DFT results

According to the Bethe-Salpeter equation (on r2SCAN's bands, from HSE06's gap), BiV3O9 [C222_1] (gap: HSE06) has an excitation energy of the lowest bright exciton (using the HSE06 band gap) of 3.12 eV.
At the the Bethe-Salpeter equation (on r2SCAN's bands, from HSE06's gap) level, Cs2LiSbCl6 [Fm-3m] (gap: HSE06) shows an excitation energy of the lowest bright exciton (using the HSE06 band gap) of 3.29 eV.